Calculated properties

InGaSb2 (11-20) [No. 156], 9.1 Å film by HSEsol → IP 5.2 eV
dinickel germanide (11-20) [No. 194], 6.0 Å film by DFT (PBEsol) → surface formation energy 1.6 J/m^2
Al2NP (11-20) [No. 156], 7.0 Å film by HSE06 hybrid DFT → electron affinity (EA) 3.4 eV
Sc2S2Se (100) [No. 119], 7.6 Å film by DFT (PBEsol) → calculated bandgap 0.4 eV
Ba3Si6N2O12 [P-3] by r2SCAN meta-GGA → average volume per atom 14 Å^3/atom
Nb3C2N [No. 182] by DFT (PBE) → calculated bandgap 0.0 eV
InBi [P4/nmm], (100) surface, 9.8 Å film by DFT (PBEsol) (remark: doubtful) → N(E) within ~0.2 eV of E_F 0.412 states/eV per atom
GeSnO4 [No. 5] by DFT (PBEsol) → heat of formation -1.5 eV atom⁻¹
NaLiCu2O4 [No. 2] by DFT (PBE) → CBM effective mass 0.78 mₑ
Li3Sb [Fm-3m], (110) surface, 6.9 Å film by MACE-MPA-0 (machine-learned potential) → surface formation energy 0.6 J/m^2
YAlO3 [R-3c], (11-20) surface, 5.3 Å film by r2SCAN meta-GGA → mean nearest-neighbor separation 1.911 Å, slab thickness between the outermost nuclei 4.464 Å, minimum interatomic distance 1.803 Å
HfZr2AlC4 [No. 47], niobium on the zirconium site, 12.5% Nb by DFT (PBEsol) → N(E) within ~0.4 eV of E_F 0.327 states/eV per atom